DFT results

DFT (PBEsol) predicts that the Zn2Fe (010) surface in Cmcm, #63 (t_film = 13.9 Å) has a magnetic moment of 0.7 μB/atom.
rVV10 gives the point defect Sb_Ti in SnTiSe4 in P-3m1, #164 (sublattice concentration 1/6) a ΔE_sub of 2.6 eV.
DFT (PBEsol) predicts that the point defect V_Cu[0] (site 3 of 3) in Cu5Rh3 in R-3m, #166 (supercell of 32 atoms) has an average DOS within approximately ±0.4 eV of the Fermi level of 0.947 states/eV per atom.
PET-OMAD-S (machine-learned potential) gives Ag3Cu in P4/nmm a C44 of 62.32 GPa, a Poisson's ratio from the Hill-averaged bulk and shear moduli of 0.360, a longitudinal sound speed in the polycrystalline material of 4.057 km/s, a shear sound speed (polycrystalline) of 1.897 km/s and an elastic-constant Debye temperature T_D of 256.1 K.
vdW-DF2 predicts that the point defect V_Ge[0] in Al3RhLa3Ge2 in P31m, #157 (supercell of 27 atoms) has an average DOS within approximately ±0.4 eV of the Fermi level of 0.561 states/eV per atom.
vdW-DF2 predicts that In3GaAl4Sb8 in Pm has a cell volume per atom of 35 Å^3/atom.
HSE06 hybrid DFT gives the point defect Pb_Mo in β-MoGe2 (11.1% Pb doping) an average DOS within approximately ±0.4 eV of the Fermi level of 0.246 states/eV per atom.
DFT (PBEsol) predicts that a neutral Cu vacancy in Sr3Sc2Cu2O5Se2 in I4/mmm (28-atom cell, from the pure elements) has a defect formation energy of 0.2 eV.
r2SCAN+rVV10 gives the point defect In_Si in ordered MgSn0.5Si0.5N2 in I-42m, #121 (sublattice concentration 1/5) a ΔE_sub of 5.3 eV.
HSE06 hybrid DFT gives cubic perovskite AlPrO3 a magnetic moment of 0.4 μB/atom.
r2SCAN meta-GGA predicts that Cl substituting for S in Mg4STe3 in Pmm2 (1 in 4) has a length of lattice vector a of 4.512 Å, a b lattice parameter of 8.921 Å, a c-axis lattice parameter of 6.186 Å, a mean distance between the dopant and its 4 nearest neighbours of 2.786 Å and a ΔV/V (per-atom volumes) of 1.686 %.
optB88-vdW gives a neutral C interstitial in Nb3W5 in Im-3m (32-atom cell, W-rich) (remark: doubtful: it includes the strain energy of another functional's geometry) a defect formation energy of 0.6 eV.